Within r2SCAN+rVV10 and r2SCAN, Zn₄(P₂S₆)₃ in C2/m is found to have an electron polaron coupling constant α of 1.47, an electron-polaron binding energy Eb of 59 meV, a Frohlich coupling strength for holes of 1.40, a hole polaron binding energy of 56 meV, an effective mass of the hole polaron of 2.3 m₀ and an average LO phonon energy of 39 meV.
Cu4TiSe4 in I-42m was studied in DFT-r2SCAN, where its electron polaron coupling constant α equals 0.195, its electron-polaron binding energy Eb equals 5.6 meV, its electron polaron effective mass equals 1.0 m₀ and its average LO phonon energy equals 29 meV.
calcium disulfate in P1̄ was studied in DFT-r2SCAN, where its electron polaron coupling constant α equals 3.41, its electron-polaron binding energy Eb equals 197 meV, its electron polaron effective mass equals 1.4 m₀ and its average LO phonon energy equals 55 meV.
Sb₂F₇ in P2₁/m was studied in r2SCAN+rVV10 and r2SCAN, where its electron polaron coupling constant α equals 10.1, its Frohlich coupling strength for holes equals 10.4 and its average LO phonon energy equals 37 meV.